Computed values

1. 2H-WS2 (space group P63/mmc), P substituting for S, under +2% of biaxial strain in the (0001) plane, 1 in 16: DFT-LDA (remark: doubtful: it includes the strain energy of another functional's geometry) ΔE_sub 1.7 eV
2. As2Se3 (space group R-3m), isolated sheet, thickness 1 layer: PBE+D3 E_f -0.1 eV per atom
3. MnFeB8 (space group P2/m), (110) surface, film thickness 10.0 Å: SevenNet-0 (machine-learned potential) surface energy per unit area 1.6 J/m²
4. Ge2BiSbTe5 (space group Cm): MACE-MPA-0 (machine-learned potential) volume 33 Å³/atom
5. PdPtSi (space group Pm): PET-OMat-S (machine-learned potential) volume 15 Å³/atom
6. Li2RhGa (space group F-43m), gold at the rhodium position (Au_{Rh}), site fraction 1/8: r2SCAN meta-GGA density of states within about 0.4 eV of the Fermi energy 0.332 states/eV per atom
7. CdHg5Se5S (space group Pm): Stillinger-Weber (force field) volume 28 Å³/atom
8. MnP-type NiSi (space group Pnma), (001) surface, film thickness 11.0 Å: DFT (PBEsol) WF 4.5 eV [experiment: NiSi (Pnma): work function 4.82 eV]